Formula	Symmetry	Case	Functional	Remark	Result
K2Ge2Br4ICl	Pm	-	SevenNet-l3i5+D3(BJ) (machine-learned potential)	-	formation energy from the elements -1.27 eV/atom
CsClF	I4/mmm	-	BEEF-vdW	-	formation energy from the elements -1.97 eV/atom
Cs₂SnF₆	Fm3̄m	-	HISS	-	calculated lowest direct band-gap energy E_dir 9.362 eV
Bi2STeH2	P-3m1	-	DFT (PBEsol)	-	volumetric mass density 8.613 g/cc; mean distance to the closest neighbouring atom 2.545 Å; unit cell dimension a 3.960 Å; c 8.227 Å; average of the 3 shortest interatomic distances from the Bi site 2.287 Å
Sc₆TeO₁₂	R3̄	8 GPa	G0W0+BSE	-	binding energy of the lowest zero-momentum exciton 0.679 eV; spectral reflectance at 589 nm 12.73 %; refractive index n (λ = 589 nm) 2.110
Pt2In3	P-3m1	-	HSE06 hybrid DFT	-	density of states within about 0.2 eV of the Fermi energy 0.186 states/eV per atom; Voigt–Reuss–Hill shear modulus 48.54 GPa; E_Hill 129.2 GPa; C11 178.2 GPa; C12 95.45 GPa; C13 91.45 GPa
Ti₄CrC₂N₃	R3m	-	PET-OMat-S (machine-learned potential)	-	Voigt–Reuss–Hill shear modulus 164.8 GPa; E_Hill 404.1 GPa; C11 474.4 GPa; C12 145.4 GPa; C13 134.8 GPa; C33 432.4 GPa
NiGe	I4/mmm	-	HSE06 hybrid DFT	doubtful: it includes the strain energy of another functional's geometry	energy per atom referenced to the P213 structure -18.66 meV atom⁻¹